Crystal	Case	Functional	Mo 4d share of the orbital emptied by vertical ionization [%]	Cl 3p share of the orbital emptied by vertical ionization [%]	Root-mean-square radius of the orbital emptied by vertical ionization [Å]
gaseous MoCl5(py)	name: pentachloro(pyridine)molybdenum	ωB97M-V//ωB97X-D3(BJ)	61	36	1.7